DFT results

| compound | space group | theory | density of states within about 0.4 eV of the Fermi level [states/eV per atom] |
|---|---|---|---|
| Zr$_3$Cu$_5$ | P4/mmm, tetragonal | SOGGA | 0.657 |